Compound	Space group	System	Method	Remark	Result
ZrTiSe2Te2	P3m1	-	rev-vdW-DF2	-	density of states N(E) averaged over approximately E$_{F}$ ± 0.4 eV 0.413 states/eV per atom
Al$_{2}$In$_{5}$Sb$_{7}$	Cm	-	LDA	-	theoretical HOMO-LUMO gap 0.000 eV
Zn$_{5}$Hf$_{4}$Ca(110) slab	P4/mmm	4.7 Å thick film	HSE06	-	density of states N(E) averaged over approximately E$_{F}$ ± 0.2 eV 0.700 states/eV per atom
Zn$_{3}$Mg$_{5}$O$_{8}$	Pm	-	SevenNet-0 (machine-learned potential)	-	E$_{form}$ -2.2 eV atom⁻¹
AlCo$_{3}$	Fm$\bar{3}$m	Cu on the Co site (next to 4 Al and 4 Co), 1/24 substitution	SOGGA	doubtful: it includes the strain energy of another functional's geometry	ΔE$_{sub}$ 0.4 eV
Fe$_{6}$MgCaO$_{10}$	Amm2	-	PBEsol	-	magnetic moment 1.1 μB per atom
RhTeBr	P3m1	Mn on the Rh site, 1/9 substitution	BEEF-vdW	-	theoretical widest band gap in the vicinity of the Fermi level 0.491 eV; theoretical HOMO-LUMO gap 0.000 eV
CdMgSe$_{2}$(010) slab	Cm	10.6 Å thick film	LDA	doubtful: it includes the strain energy of another functional's geometry	surface energy 0.5 J/m2
Mo$_{2}$STe$_{3}$	Pmm2	neutral S-on-Mo antisite defect (site 1 of 4), simulation box of 24 atoms	LDA	doubtful	net spin magnetisation per cell 0.458 μB; largest local spin magnetic moment μ$_{spin}$ 0.274 μB
ZnCd$_{4}$S$_{4}$Te	R3m	-	PBEsol	-	Hill-averaged shear modulus G$_{H}$ 16.73 GPa; Young's modulus (Voigt–Reuss–Hill average) 45.72 GPa; second-order elastic constant C$_{11}$ 82.02 GPa; second-order elastic constant C$_{12}$ 44.09 GPa; second-order elastic constant C$_{13}$ 40.69 GPa; second-order elastic constant C$_{33}$ 99.89 GPa
ZnAgPd$_{2}$	Fm$\bar{3}$m	Fe on the Pd site, 1/16 substitution	HSE06	-	density of states N(E) averaged over approximately E$_{F}$ ± 0.4 eV 0.206 states/eV per atom; spin polarization near E$_{F}$ 2.01 %; net spin magnetisation per cell 2.933 μB; largest local spin magnetic moment μ$_{spin}$ 3.244 μB
Ti$_{3}$Zr$_{3}$Ge$_{2}$Si	P31m	-	TM	-	density of states N(E) averaged over approximately E$_{F}$ ± 0.4 eV 0.700 states/eV per atom